binary-encounter-Bethe (BEB) theory on Hartree-Fock orbitals with an ωB97M-V threshold predicts that gaseous La(iPr-fmd)3 (name: tris(N,N'-diisopropylformamidinato)lanthanum) (remark: not checked against measurements) has a 50 eV total electron ionisation (EI) cross-section of 66.1 Å², a 70 eV total electron ionisation (EI) cross-section of 70.7 Å², a 100 eV total electron ionisation (EI) cross-section of 69.2 Å², a 200 eV total electron ionisation (EI) cross-section of 55.2 Å², a 500 eV total electron ionisation (EI) cross-section of 32.5 Å² and a 1000 eV total electron ionisation (EI) cross-section of 19.7 Å².